DFT results

Within scalar-relativistic r2SCAN, an isolated neutral Be–Ar atom pair (lowest state identified, negative values mean the argon end is negative) is found to have a dipole moment (2.2 Å apart) of 3.20 D, a dipole moment (2.4 Å apart) of 2.33 D, a dipole moment (2.6 Å apart) of 1.64 D, a dipole moment (2.8 Å apart) of 1.12 D, a dipole moment (3 Å apart) of 0.75 D and a dipole moment (3.25 Å apart) of 0.44 D. gaseous Al(MeCp)Cl2 was studied in PBE0-D3(BJ), where its dipole moment equals 4.25 D, its HOMO energy equals -7.27 eV, its calculated HOMO-LUMO gap equals 6.41 eV, its zero-point energy equals 303.1 kJ/mol and its standard entropy at 298 K equals 415 J/(mol K). gaseous RhH(SiH3)(acac)(cod) (acac: acetylacetonate, cod: 1,5-cyclooctadiene) was studied in ωB97X-D3(BJ) (remark: a species has a lower, rearranged form), where its dipole moment equals 3.40 D. gaseous [ZnMeBr]2 was studied in PBE0-D3(BJ), where its dipole moment equals 0.00 D, its HOMO energy equals -7.55 eV, its calculated HOMO-LUMO gap equals 6.65 eV, its zero-point energy equals 191.7 kJ/mol, its standard entropy at 298 K equals 488 J/(mol K) and its harmonic wavenumber of the strongest infrared band equals 194 cm-1.